Computed values

| compound | space group | system | theory | remark | result |
|---|---|---|---|---|---|
| BaUTe4 | C2/m | (100) surface, 12.3 Å film | PBEsol | - | DOS within ~0.2 eV of EF 1.270 states/eV per atom; spin polarisation near the Fermi level 89.90 %; max. atomic spin moment ms 2.150 Bohr magnetons |
| trigonal Sn2PbP2Se6 | P-3, no. 147 | - | PBEsol | - | elastic modulus C44 17.50 GPa; highest Γ-point phonon frequency of the simulation cell 360.2 1/cm; alloy formation enthalpy from the P-3 parent compounds Sn3P2Se6 and Pb3P2Se6 5.519 meV/atom; VRH Poisson's ratio 0.380; longitudinal sound speed in the polycrystalline material 3.070 km/s; S-wave velocity of the polycrystalline material 1.351 km/s |
| tetragonal Pt5InGe | P4/mmm, no. 123 | neutral V(In) center, 28-atom simulation cell, with respect to the elemental phases | PET-OMAD-S (machine-learned potential) | - | ΔEf 3.06 eV |
| trigonal Sn5Ge7 | P3, no. 143 | Bi(Sn) center (next to 1 Ge and 3 Sn), 1 of 15 replaced | vdW-DF2 | - | DOS within ~0.4 eV of EF 0.209 states/eV per atom |
| NaLiCuF6 | P312 | (11-20) surface, 7.5 Å film | r²SCAN | - | electron affinity 7.93 eV |
| rhombohedral PdNi5Te6Se2 | R3m, no. 160 | - | r²SCAN | - | DOS within ~0.4 eV of EF 0.585 states/eV per atom; alloy formation enthalpy from the F-43m parent compounds PdNi5Se8 and PdNi5Te8 14.77 meV/atom |
| orthorhombic Fe2Co5Si | Pbam, no. 55 | neutral Si(Fe) center, 32-atom simulation cell | HSE06 | - | DOS within ~0.4 eV of EF 0.294 states/eV per atom; spin polarisation near the Fermi level -19.62 %; cell spin magnetic moment 52.02 Bohr magnetons; max. atomic spin moment ms 3.270 Bohr magnetons |
| tetragonal Ba2Ni3PdP8 | P-4m2, no. 115 | - | OFR2 | doubtful: it includes the strain energy of another functional's geometry | formation energy from the elements -0.72 eV atom⁻¹ |
| Ti10Ga6N | P-31m | Sn substituting for Ti (site 1 of 3), 1 in 20 | SG4 | - | DOS within ~0.4 eV of EF 0.906 states/eV per atom |
| Cu2PSe4 | I-42m | - | r²SCAN | - | lattice parameter along the a axis 5.668 Å; c lattice constant 9.809 Å |
| (010) orthorhombic SrAg2InGa surface | Imm2, no. 44 | 6.7 Å thick film | r²SCAN | - | work function Φ 3.77 eV |
| (100) tetragonal Heusler FeRh2Sn surface | - | 6.1 Å thick film | r²SCAN | - | surface energy σ 1.83 J/m^2 |
| (001) orthorhombic Sc2SbS surface | Pnma, no. 62 | 19.6 Å thick film | r²SCAN | - | surface energy σ 1.47 J/m^2 |
| CaPtAl | - | (10-10) thin film, ~12 Å thick, indexed on the ordered crystal's axes, outermost Ca replaced by Sr | PBEsol | - | work function Φ 2.31 eV |
| rhombohedral Na2CdSnCl6 | R3, no. 146 | neutral V(Na) center (site 2 of 2), 40-atom simulation cell, with respect to the elemental phases | LDA | doubtful: it includes the strain energy of another functional's geometry | ΔEf 4.07 eV |
| RhPdZnGa | P4mm | - | r²SCAN | - | formation energy from the elements -0.64 eV atom⁻¹ |
| monoclinic Lu2Ge2O7 (lutetium pyrogermanate) | C2/m, no. 12 | (110) facet, 16.1 Å thick film | r²SCAN | - | valence band maximum below the vacuum level 7.07 eV |
| Sn2TeSe6 | C2/m | sheet, 2 layers | rVV10 | - | energy of cleavage 0.39 J/m^2 |
| (100) high-pressure uranium(VI) oxide surface | - | 7.8 Å thick film | r2SCAN+rVV10 | - | valence band maximum below the vacuum level 7.66 eV |
| half-Heusler YbPtSb | - | - | HSE06 | - | computed bandgap energy 0.00 eV |
| monoclinic GeSiC3 | Cm, no. 8 | neutral V(C) center (site 3 of 6), 30-atom simulation cell, with respect to the elemental phases | r²SCAN | - | ΔEf -1.73 eV |
| (001) orthorhombic MgZnS2 surface | Pnma, no. 62 | 20.6 Å thick film | PET-OMat-S (machine-learned potential) | - | surface energy σ 0.43 J/m^2 |
| rhombohedral NdAlH6 | R-3m, no. 166 | - | PET-OMat-S (machine-learned potential) | - | atomic volume 9.3 Å³ per atom |
| (001) orthorhombic Ti2ZnO surface | Cmcm, no. 63 | 10.3 Å thick film | HSE06 | - | DOS within ~0.2 eV of EF 0.410 states/eV per atom |